Relaxed structures from a DFT study of the reaction O-SiHMe2* + H2O → O-SiMe2(OH)* + H2 (co-reactant's ligand exchange; following O-H* + SiH2Me2 → O-SiHMe2* + H2; the grafted Si is bonded to one O of the surface) on α-cristobalite SiO2(101) with 4.9 single silanols per nm²

They can include metastable forms, forms that only their symmetry keeps from distorting, and reference structures, such as a clean host or a free molecule. Many lattices were held, and may come from another functional. Learned potentials proposed many of the starting structures, and made any amorphous part.

A slab (2 C, 22 H, 65 O and 33 Si atoms), relaxed in r2SCAN+rVV10 with the first 40 atoms held:
122
Lattice="12.8567 0 0 -2.0524 12.6918 0 0 0 25" pbc="T T F"
H 7.08 2.814 6
H 3.353 5.987 6
H -0.375 9.16 6
H 8.755 12.333 6
H 1.73 0.184 6.474
H 10.859 3.357 6.474
H 7.132 6.53 6.474
H 3.405 9.703 6.474
O 5.86 1.102 7.332
O 2.133 4.275 7.332
O 11.262 7.448 7.332
O 7.535 10.621 7.332
Si 6.589 2.542 7.355
Si 2.862 5.715 7.355
Si -0.866 8.888 7.355
Si 8.264 12.061 7.355
Si 2.254 0.294 7.843
O 9.266 0.518 7.774
Si 11.383 3.467 7.843
O 5.539 3.691 7.774
Si 7.656 6.64 7.843
O 1.812 6.864 7.774
Si 3.929 9.813 7.843
O 10.942 10.037 7.774
O 0 2.816 7.898
O 9.129 5.989 7.898
O 5.402 9.162 7.898
O 1.675 12.335 7.898
Si 5.232 0.017 8.345
O 2.383 1.84 8.29
Si 1.505 3.19 8.345
O 11.512 5.013 8.29
Si 10.634 6.363 8.345
O 7.785 8.186 8.29
Si 6.907 9.536 8.345
O 4.058 11.358 8.29
O 7.806 2.577 8.414
O 4.078 5.75 8.414
O 0.351 8.923 8.414
O 9.48 12.096 8.414
Si 10.772 11.237 8.848
Si 9.109 1.72 8.852
O 10.41 2.677 8.865
Si 5.379 4.893 8.855
O 6.681 5.849 8.865
Si 1.651 8.065 8.856
O 2.954 9.021 8.867
O -0.772 12.183 8.87
O 5.239 0.624 9.843
O 1.546 3.825 9.827
O 10.68 7.013 9.818
O 6.929 10.18 9.824
O 10.481 10.659 10.326
O 8.946 1.151 10.356
O 5.196 4.329 10.358
O 1.462 7.495 10.358
O 0.165 2.093 11.23
O 9.238 5.306 11.19
O 5.491 8.497 11.228
Si 4.613 0.389 11.313
Si 0.901 3.538 11.273
Si 10.011 6.729 11.25
Si 6.284 9.91 11.272
O 1.781 11.662 11.331
O -0.154 4.716 11.613
O 8.972 7.913 11.596
O 5.268 11.107 11.649
O 3.609 1.601 11.667
Si 11.046 10.8 11.833
Si 9.45 1.361 11.883
Si 5.688 4.531 11.89
Si 1.933 7.677 11.899
O -0.343 10.137 11.874
O 10.921 0.748 12.129
O 7.167 3.924 12.115
O 3.418 7.087 12.125
O 9.552 2.924 12.278
O 5.801 6.096 12.285
O 2.022 9.231 12.332
O -1.646 12.349 12.264
O 5.809 0.423 12.407
Si 12.482 1.067 12.372
O 2.054 3.582 12.404
Si 8.713 4.299 12.354
O 11.169 6.734 12.379
Si 4.96 7.471 12.373
O 7.453 9.916 12.389
Si 1.133 10.583 12.355
Si -0.377 5.856 12.743
Si 8.757 9.03 12.75
O 8.402 0.575 12.828
Si 3.382 2.741 12.804
O 4.655 3.743 12.848
O 0.9 6.845 12.83
O 10.044 10.009 12.833
Si 5.087 12.268 12.762
O -0.123 1.749 13.832
O 8.935 5.029 13.799
O 5.165 8.188 13.828
O 1.064 11.216 13.821
H 0.797 1.745 14.14
O 3.042 2.095 14.246
H 9.836 4.973 14.151
O -0.743 5.151 14.167
H 6.068 8.151 14.179
O 8.408 8.295 14.161
O 4.853 11.617 14.242
H -0.367 4.28 14.337
H 8.697 7.378 14.256
H 4.958 10.661 14.323
H 3.668 1.471 14.673
H 3.379 12.569 15.15
H 3.084 9.553 15.3
O 4.527 0.071 15.447
Si 1.478 11.441 15.391
H 1.619 0.168 15.993
C 2.321 9.909 15.999
H 1.592 9.1 16.109
H -0.825 11.15 16.199
C -0.04 11.898 16.334
H 2.793 10.064 16.973
H 0.169 11.984 17.404

A slab (2 C, 22 H, 65 O and 33 Si atoms), relaxed in r2SCAN+rVV10 with the first 40 atoms held:
122
Lattice="12.8567 0 0 -2.0524 12.6918 0 0 0 25" pbc="T T F"
H 7.08 2.814 6
H 3.353 5.987 6
H -0.375 9.16 6
H 8.755 12.333 6
H 1.73 0.184 6.474
H 10.859 3.357 6.474
H 7.132 6.53 6.474
H 3.405 9.703 6.474
O 5.86 1.102 7.332
O 2.133 4.275 7.332
O 11.262 7.448 7.332
O 7.535 10.621 7.332
Si 6.589 2.542 7.355
Si 2.862 5.715 7.355
Si -0.866 8.888 7.355
Si 8.264 12.061 7.355
Si 2.254 0.294 7.843
O 9.266 0.518 7.774
Si 11.383 3.467 7.843
O 5.539 3.691 7.774
Si 7.656 6.64 7.843
O 1.812 6.864 7.774
Si 3.929 9.813 7.843
O 10.942 10.037 7.774
O 0 2.816 7.898
O 9.129 5.989 7.898
O 5.402 9.162 7.898
O 1.675 12.335 7.898
Si 5.232 0.017 8.345
O 2.383 1.84 8.29
Si 1.505 3.19 8.345
O 11.512 5.013 8.29
Si 10.634 6.363 8.345
O 7.785 8.186 8.29
Si 6.907 9.536 8.345
O 4.058 11.358 8.29
O 7.806 2.577 8.414
O 4.078 5.75 8.414
O 0.351 8.923 8.414
O 9.48 12.096 8.414
Si 10.772 11.237 8.847
Si 9.11 1.72 8.852
O 10.41 2.678 8.865
Si 5.379 4.893 8.855
O 6.681 5.849 8.865
Si 1.65 8.065 8.856
O 2.954 9.021 8.867
O -0.772 12.184 8.87
O 5.236 0.624 9.843
O 1.545 3.829 9.825
O 10.679 7.014 9.817
O 6.928 10.181 9.825
O 10.487 10.658 10.326
O 8.948 1.149 10.355
O 5.198 4.326 10.358
O 1.463 7.491 10.356
O 0.174 2.094 11.231
O 9.241 5.307 11.193
O 5.495 8.499 11.233
Si 4.616 0.394 11.317
Si 0.904 3.541 11.273
Si 10.013 6.73 11.251
Si 6.286 9.912 11.275
O 1.789 11.665 11.35
O -0.154 4.715 11.618
O 8.973 7.913 11.6
O 3.61 1.604 11.671
O 5.271 11.109 11.656
Si 11.054 10.799 11.832
Si 9.458 1.359 11.88
Si 5.694 4.528 11.889
Si 1.939 7.672 11.895
O -0.335 10.136 11.876
O 10.929 0.747 12.123
O 7.172 3.919 12.113
O 3.423 7.079 12.119
O 9.56 2.922 12.273
O 5.809 6.093 12.28
O 2.032 9.226 12.326
O -1.637 12.348 12.263
O 5.819 0.438 12.403
Si 12.49 1.066 12.371
O 2.06 3.591 12.402
Si 8.717 4.295 12.353
O 11.173 6.738 12.379
Si 4.965 7.466 12.372
O 7.458 9.919 12.391
Si 1.142 10.576 12.363
Si -0.374 5.86 12.744
O 8.414 0.572 12.829
Si 3.384 2.747 12.806
O 4.66 3.744 12.849
O 0.907 6.844 12.83
Si 8.763 9.033 12.751
O 10.052 10.01 12.833
Si 5.09 12.275 12.762
O -0.118 1.745 13.833
O 8.94 5.02 13.8
O 5.168 8.172 13.832
O 1.071 11.186 13.837
H 0.804 1.751 14.136
O 3.036 2.104 14.247
H 9.842 4.965 14.15
O -0.743 5.163 14.172
H 6.068 8.123 14.188
O 8.415 8.304 14.165
O 4.835 11.636 14.243
H 8.716 7.392 14.268
H -0.352 4.302 14.356
H 5.009 10.694 14.355
H 3.655 1.472 14.676
H 3.362 12.597 15.148
H 3.128 9.589 15.345
O 4.507 0.09 15.441
Si 1.482 11.44 15.404
H 1.561 0.108 15.954
C 2.357 9.937 16.038
H 1.649 9.112 16.163
H -0.797 11.087 16.25
C -0.047 11.878 16.339
H 2.823 10.124 17.008
H 0.164 12.026 17.401

A slab (2 C, 22 H, 65 O and 33 Si atoms), relaxed in r2SCAN+rVV10 with the first 40 atoms held:
122
Lattice="12.8567 0 0 -2.0524 12.6918 0 0 0 25" pbc="T T F"
H 7.08 2.814 6
H 3.353 5.987 6
H -0.375 9.16 6
H 8.755 12.333 6
H 1.73 0.184 6.474
H 10.859 3.357 6.474
H 7.132 6.53 6.474
H 3.405 9.703 6.474
O 5.86 1.102 7.332
O 2.133 4.275 7.332
O 11.262 7.448 7.332
O 7.535 10.621 7.332
Si 6.589 2.542 7.355
Si 2.862 5.715 7.355
Si -0.866 8.888 7.355
Si 8.264 12.061 7.355
Si 2.254 0.294 7.843
O 9.266 0.518 7.774
Si 11.383 3.467 7.843
O 5.539 3.691 7.774
Si 7.656 6.64 7.843
O 1.812 6.864 7.774
Si 3.929 9.813 7.843
O 10.942 10.037 7.774
O 0 2.816 7.898
O 9.129 5.989 7.898
O 5.402 9.162 7.898
O 1.675 12.335 7.898
Si 5.232 0.017 8.345
O 2.383 1.84 8.29
Si 1.505 3.19 8.345
O 11.512 5.013 8.29
Si 10.634 6.363 8.345
O 7.785 8.186 8.29
Si 6.907 9.536 8.345
O 4.058 11.358 8.29
O 7.806 2.577 8.414
O 4.078 5.75 8.414
O 0.351 8.923 8.414
O 9.48 12.096 8.414
Si 9.11 1.721 8.85
Si 1.647 8.065 8.847
O 10.41 2.679 8.863
Si 5.379 4.893 8.854
O 6.68 5.85 8.866
O 2.955 9.016 8.871
Si 10.776 11.238 8.851
O -0.772 12.187 8.868
O 5.267 0.619 9.845
O 1.547 3.835 9.821
O 10.684 7.017 9.816
O 6.896 10.157 9.839
O 8.948 1.152 10.349
O 1.41 7.475 10.333
O 10.534 10.668 10.343
O 5.193 4.322 10.356
O 0.168 2.092 11.211
O 9.208 5.339 11.182
Si 10.006 6.747 11.247
Si 4.64 0.364 11.31
Si 0.897 3.537 11.26
O 5.483 8.523 11.335
Si 6.281 9.939 11.317
O 1.792 11.641 11.291
O 3.612 1.571 11.638
O -0.164 4.705 11.608
O 8.991 7.947 11.593
O 5.289 11.151 11.699
Si 9.448 1.386 11.872
Si 5.688 4.517 11.888
Si 1.915 7.631 11.857
Si 11.069 10.823 11.862
O 3.391 7.005 12.022
O -0.316 10.17 11.975
O 10.916 0.758 12.115
O 7.167 3.915 12.11
O 9.582 2.958 12.234
Si 8.711 4.311 12.339
O 5.788 6.082 12.289
O 2.042 9.184 12.295
Si 1.201 10.569 12.348
O -1.638 12.376 12.288
Si 12.47 1.085 12.365
O 2.062 3.581 12.382
O 11.165 6.727 12.378
Si 4.904 7.429 12.377
O 7.476 9.934 12.404
O 5.782 0.383 12.451
Si -0.391 5.84 12.741
O 8.387 0.655 12.826
Si 3.38 2.721 12.755
O 4.654 3.713 12.838
O 0.893 6.826 12.823
Si 8.777 9.048 12.765
O 10.061 10.033 12.848
Si 5.108 12.297 12.849
O -0.148 1.802 13.814
O 8.925 5.032 13.79
O 1.334 11.193 13.834
O 4.903 8.041 13.894
H 0.763 1.771 14.143
O 3.011 2.043 14.193
H 9.821 4.973 14.153
O -0.74 5.131 14.165
H 8.684 7.361 14.228
O 8.472 8.302 14.175
H -0.422 4.228 14.294
H 5.757 8.28 14.277
O 5.071 11.725 14.342
H 3.51 1.261 14.453
H 4.406 11.076 14.654
H 3.523 9.142 14.766
H 0.565 8.362 14.89
O 3.263 9.95 15.239
Si 1.71 10.508 15.297
C 0.507 9.15 15.648
H -0.519 9.53 15.649
H 2.529 12.598 16.283
C 1.727 11.89 16.52
H 0.776 12.43 16.526
H 0.697 8.688 16.621
H 1.91 11.525 17.533

A slab (2 C, 22 H, 65 O and 33 Si atoms), relaxed in r2SCAN+rVV10 with the first 40 atoms held:
122
Lattice="12.8567 0 0 -2.0524 12.6918 0 0 0 25" pbc="T T F"
H 7.08 2.814 6
H 3.353 5.987 6
H -0.375 9.16 6
H 8.755 12.333 6
H 1.73 0.184 6.474
H 10.859 3.357 6.474
H 7.132 6.53 6.474
H 3.405 9.703 6.474
O 5.86 1.102 7.332
O 2.133 4.275 7.332
O 11.262 7.448 7.332
O 7.535 10.621 7.332
Si 6.589 2.542 7.355
Si 2.862 5.715 7.355
Si -0.866 8.888 7.355
Si 8.264 12.061 7.355
Si 2.254 0.294 7.843
O 9.266 0.518 7.774
Si 11.383 3.467 7.843
O 5.539 3.691 7.774
Si 7.656 6.64 7.843
O 1.812 6.864 7.774
Si 3.929 9.813 7.843
O 10.942 10.037 7.774
O 0 2.816 7.898
O 9.129 5.989 7.898
O 5.402 9.162 7.898
O 1.675 12.335 7.898
Si 5.232 0.017 8.345
O 2.383 1.84 8.29
Si 1.505 3.19 8.345
O 11.512 5.013 8.29
Si 10.634 6.363 8.345
O 7.785 8.186 8.29
Si 6.907 9.536 8.345
O 4.058 11.358 8.29
O 7.806 2.577 8.414
O 4.078 5.75 8.414
O 0.351 8.923 8.414
O 9.48 12.096 8.414
Si 9.111 1.721 8.85
Si 10.773 11.237 8.847
O 10.409 2.679 8.865
Si 5.379 4.892 8.853
O 6.68 5.85 8.865
Si 1.651 8.065 8.856
O 2.954 9.022 8.867
O -0.772 12.184 8.871
O 5.238 0.632 9.841
O 1.544 3.835 9.822
O 10.679 7.017 9.816
O 6.914 10.173 9.831
O 5.2 4.301 10.347
O 10.491 10.657 10.326
O 8.959 1.143 10.351
O 1.469 7.489 10.357
O 0.169 2.111 11.235
O 9.216 5.334 11.192
Si 10.005 6.747 11.249
Si 4.607 0.403 11.309
Si 0.901 3.557 11.271
O 5.483 8.526 11.285
Si 6.282 9.932 11.293
O 1.791 11.669 11.333
O -0.155 4.734 11.609
O 8.978 7.943 11.593
O 3.595 1.608 11.664
O 5.289 11.148 11.675
Si 11.064 10.808 11.829
Si 9.475 1.377 11.87
Si 5.697 4.516 11.875
Si 1.945 7.674 11.896
O -0.327 10.14 11.879
O 10.937 0.754 12.135
O 7.173 3.904 12.111
O 3.423 7.071 12.131
O 9.582 2.944 12.236
O 5.816 6.085 12.232
O -1.624 12.36 12.247
Si 8.716 4.302 12.344
O 2.041 9.23 12.316
O 5.803 0.455 12.404
Si 12.5 1.074 12.374
O 2.059 3.61 12.396
O 11.162 6.745 12.38
Si 4.967 7.45 12.392
O 7.466 9.948 12.401
Si 1.154 10.58 12.354
Si -0.38 5.873 12.741
Si 8.769 9.056 12.75
O 8.422 0.614 12.828
Si 3.377 2.755 12.799
O 4.662 3.74 12.843
O 0.899 6.859 12.83
O 10.06 10.029 12.837
Si 5.09 12.326 12.765
O -0.099 1.736 13.84
O 8.94 5.006 13.8
O 1.097 11.204 13.823
O 5.174 8.073 13.881
H 0.827 1.756 14.132
H 9.845 4.954 14.143
O 3.019 2.116 14.239
O -0.752 5.171 14.164
H 6.084 8.067 14.209
O 8.418 8.325 14.163
H 8.748 7.426 14.285
O 4.797 11.742 14.262
H -0.323 4.333 14.373
H 5.404 11.095 14.633
H 3.635 1.484 14.677
H 3.344 12.668 15.147
O 4.485 0.136 15.444
H 3.223 9.71 15.365
Si 1.491 11.463 15.392
H 1.533 0.084 15.906
C 2.397 9.982 16.029
H 1.727 9.119 16.079
H -0.785 11.06 16.22
C -0.057 11.87 16.309
H 2.799 10.15 17.032
H 0.137 12.037 17.371

A slab (2 C, 22 H, 65 O and 33 Si atoms), relaxed in r2SCAN+rVV10 with the first 40 atoms held:
122
Lattice="12.8567 0 0 -2.0524 12.6918 0 0 0 25" pbc="T T F"
H 7.08 2.814 6
H 3.353 5.987 6
H -0.375 9.16 6
H 8.755 12.333 6
H 1.73 0.184 6.474
H 10.859 3.357 6.474
H 7.132 6.53 6.474
H 3.405 9.703 6.474
O 5.86 1.102 7.332
O 2.133 4.275 7.332
O 11.262 7.448 7.332
O 7.535 10.621 7.332
Si 6.589 2.542 7.355
Si 2.862 5.715 7.355
Si -0.866 8.888 7.355
Si 8.264 12.061 7.355
Si 2.254 0.294 7.843
O 9.266 0.518 7.774
Si 11.383 3.467 7.843
O 5.539 3.691 7.774
Si 7.656 6.64 7.843
O 1.812 6.864 7.774
Si 3.929 9.813 7.843
O 10.942 10.037 7.774
O 0 2.816 7.898
O 9.129 5.989 7.898
O 5.402 9.162 7.898
O 1.675 12.335 7.898
Si 5.232 0.017 8.345
O 2.383 1.84 8.29
Si 1.505 3.19 8.345
O 11.512 5.013 8.29
Si 10.634 6.363 8.345
O 7.785 8.186 8.29
Si 6.907 9.536 8.345
O 4.058 11.358 8.29
O 7.806 2.577 8.414
O 4.078 5.75 8.414
O 0.351 8.923 8.414
O 9.48 12.096 8.414
Si 10.772 11.237 8.847
Si 9.11 1.72 8.852
O 10.409 2.678 8.865
Si 5.379 4.893 8.854
O 6.681 5.849 8.865
Si 1.651 8.066 8.855
O 2.954 9.022 8.867
O -0.773 12.183 8.87
O 5.241 0.628 9.841
O 1.541 3.826 9.827
O 10.679 7.013 9.818
O 6.928 10.181 9.825
O 10.484 10.655 10.324
O 8.949 1.148 10.356
O 5.198 4.326 10.357
O 1.466 7.49 10.355
O 0.163 2.098 11.239
O 9.239 5.308 11.194
O 5.497 8.499 11.235
Si 4.614 0.394 11.311
Si 0.9 3.542 11.277
Si 10.011 6.73 11.251
Si 6.286 9.913 11.275
O 1.784 11.666 11.327
O -0.152 4.721 11.625
O 8.972 7.914 11.597
O 3.608 1.604 11.667
O 5.27 11.109 11.655
Si 11.053 10.797 11.829
Si 9.455 1.359 11.883
Si 5.692 4.528 11.889
Si 1.942 7.677 11.894
O -0.336 10.134 11.87
O 10.923 0.744 12.133
O 7.169 3.918 12.116
O 3.424 7.083 12.125
O 9.558 2.922 12.273
O 5.809 6.093 12.281
O 2.035 9.233 12.317
Si 1.142 10.58 12.347
O -1.639 12.347 12.255
O 5.81 0.431 12.404
Si 12.485 1.063 12.375
O 2.057 3.588 12.405
Si 8.716 4.295 12.354
O 11.17 6.741 12.38
Si 4.967 7.467 12.375
O 7.459 9.923 12.39
Si -0.374 5.869 12.748
Si 8.762 9.034 12.749
O 8.405 0.576 12.829
Si 3.383 2.745 12.804
O 4.657 3.743 12.848
O 0.905 6.855 12.829
O 10.053 10.008 12.832
Si 5.085 12.274 12.763
O -0.118 1.729 13.841
O 8.938 5.019 13.802
O 5.175 8.173 13.835
O 1.078 11.204 13.815
H 0.806 1.743 14.137
O 3.04 2.1 14.246
H 9.84 4.965 14.152
O -0.742 5.184 14.18
H 6.078 8.134 14.182
O 8.41 8.304 14.162
O 4.833 11.632 14.243
H 8.71 7.391 14.266
H 4.998 10.688 14.35
H -0.328 4.339 14.388
H 3.663 1.473 14.676
H 3.358 12.577 15.154
H 3.084 9.59 15.389
Si 1.454 11.453 15.39
O 4.506 0.082 15.45
H 1.548 0.161 15.877
C 2.279 9.932 16.047
H 1.558 9.111 16.116
H -0.852 11.148 16.176
C -0.089 11.925 16.281
H 2.696 10.095 17.044
H 0.095 12.079 17.347
